According to r2SCAN ΔSCF on HSE06 geometries, a Hf atom (bonded to 5 O at 1.96 to 2.82 Å and 1 Si at 3.02 Å; 1.9 Å from the defect's centre; 0.6 Å into the amorphous SiO2 from the SiO2/HfO2 interface nearest the channel's upper face) at an O vacancy (charge 0; 0.1 Å into the amorphous SiO2 from the SiO2/HfO2 interface nearest the channel's upper face) in a stack of HfO2/SiO2 on Si(001) (remark: atoms' shifts narrowly missed their lab check; one small model of the interface; without the defect, a final state kept from drawing electrons into an empty level; a final state kept from drawing electrons into an empty level; the frozen core made Hf's shifts 21% too large in test molecules) has a defect-induced shift in the Hf 4f binding energy of the same atom of -0.21 eV.